First-principles data

SrSc2O4 in Cmcm by r²SCAN -> rms displacement along one axis at 298 K (Sr) 0.072 Å, rms displacement along one axis at 298 K (Sc) 0.065 Å, rms displacement along one axis at 298 K (O) 0.073 Å